Computed values

compound  symmetry  method  calculated smallest direct gap [eV]  bandgap calculated with spin–orbit coupling (SOC) [eV]  calculated lowest direct bandgap including spin-orbit interaction [eV]
SrCaAg2Sb2  P-3m1  hybrid DFT (HSE06)  0.94  0.08  0.73